First-principles data

| formula | symmetry | system | functional | remark | result |
|---|---|---|---|---|---|
| orthorhombic LaPdGe2 | Cmcm | neutral palladium monovacancy (V_{Pd}) | r²SCAN | - | change in net spin moment caused by a single vacancy 0.00 μ_B |
| tetragonal Al2SiTe (211) | I-42d | - | r²SCAN | - | surface energy σ 0.79 J/m² |
| tetragonal Zr2TiO6 | P42/mnm | gallium at the titanium position (Ga_{Ti}) | r2SCAN, against HSE06's band edges | - | donor level below the CBM 4.02 eV; acceptor ionisation energy (EA − EV) 0.36 eV; ionization energy of the deepest defect level, measured from the nearer band edge 0.36 eV |
| orthorhombic CaPtSn | Pnma | - | r²SCAN | - | V/N 22.4 Å³/atom |
| NiAs-type TiSb (10-10) | - | - | r²SCAN | - | r²SCAN adsorption energy E_ads of molecularly adsorbed H2 -0.37 eV |
| orthorhombic W15Ru48Al | Fmm2 | - | r²SCAN | - | incompressibility 327 GPa |
| monoclinic La7InTa8O8N16 | Cm | - | HSE | - | V/N 13.2 Å³/atom |
| tetragonal Ag2MgGeTe4 | I-4 | - | r2SCAN+rVV10 | - | V/N 31.4 Å³/atom |
| monoclinic Li2Sn2Se3 | P21/c | - | HSE | - | calculated Eg (direct) 1.06 eV; calculated electronic band gap Eg with SOC included 1.04 eV |
| tetragonal Tb2OsAl4Si2 | I4/mmm | - | RPA on RPBE's orbitals, for r2SCAN's lowest face | - | surface energy in the random phase approximation 1.11 J/m² |
| orthorhombic Ba6Pd (010) | Pnma | - | r²SCAN | - | surface energy σ 0.29 J/m² |
| tetragonal Ni5GeSi (113) | P4/mmm | - | RPBE | - | energy of hydrogen adsorption with the revised Perdew–Burke–Ernzerhof (RPBE) functional -0.80 eV; *OH adsorption energy ΔE from RPBE -0.41 eV; ΔE_H* − ΔE_OH* from RPBE -0.39 eV |
| xenotime ErPO4 | - | - | r²SCAN | - | position of the hole polaron level relative to the valence band edge 1.64 eV; self-trapping energy EST of a hole 0.52 eV |
| rhombohedral Al2Hf5N3 (01-12) | R-3m | - | r2SCAN+rVV10 | - | vacuum work function 3.60 eV |
| orthorhombic ordered Cd0.75Zn0.25O | Pmn21 | - | HSEsol | - | formation energy from the elements -1.17 eV per atom |
| hexagonal Pt5Ge2 | P63cm | - | r²SCAN | - | density 16.12 g/cm3; formation energy with respect to competing phases 203 meV per atom; cohesive energy 5.33 eV per atom; DOS at EF 0.45 per eV per atom |
| hexagonal Hf3Nb2Al3 | P63/mcm | - | GGA-PBEsol | - | shear modulus μ 59 GPa; Young's modulus (Y) 154 GPa |
| monoclinic AgBiTe | C2/m | - | r2SCAN+rVV10 | - | shear modulus μ 13 GPa; Young's modulus (Y) 34 GPa |
| monoclinic Ti4TaIr (010) | C2/m | - | r²SCAN | on (010), with the saddle 1.00 eV below the gas | r²SCAN barrier height Eb for dissociative chemisorption of gaseous H2O 0.00 eV |
| TlCaBr3 | Cmcm | - | r2SCAN's bands and phonons, by Fröhlich's formula | - | larger of the electron and hole Fröhlich coupling constants, using r2SCAN phonons 7.3 |
| trigonal TeSe2 | P-3m1 | non-spin-polarized | r2SCAN+D4 | - | shear modulus μ 17.9 GPa; Young's modulus (Y) 44.5 GPa |
| rhombohedral Nb6Zn7 (11-26) | R-3m | - | r²SCAN | - | surface energy σ 2.17 J/m² |
| orthorhombic TiReB | Cmcm | - | r2SCAN+rVV10 | - | formation energy from the elements -0.77 eV per atom |
| tetragonal Gd4Ni3Bi8 | P-42m | - | r²SCAN | - | V/N 25.8 Å³/atom |